- tetragonal TaTi2HfN4 in I4/mmm, no. 139: linear response in PBEsol electron-phonon coupling strength 1.16
- rhombohedral Mo3Zr3SiC5 in R3m, no. 160: linear response in r²SCAN electron-phonon coupling strength 1.19
- tetragonal ThNd8 in I4/mmm, no. 139: linear response in r²SCAN electron-phonon coupling strength 1.00
- rhombohedral Tc4C in R-3m, no. 166, spin-orbit: if heavy: linear response in r²SCAN electron-phonon coupling strength 0.69
- orthorhombic B4CN2 in Imma, no. 74: linear response in PBEsol electron-phonon coupling strength 0.29
- rhombohedral V4TiC5 in R-3m, no. 166, spin-orbit: if heavy: linear response in r²SCAN electron-phonon coupling strength 0.75
- tetragonal In2AgCa6 in P4_2/mnm, no. 136: linear response in r²SCAN electron-phonon coupling strength 0.13
- rhombohedral AlZr6O in R-3, no. 148: linear response in r²SCAN electron-phonon coupling strength 0.60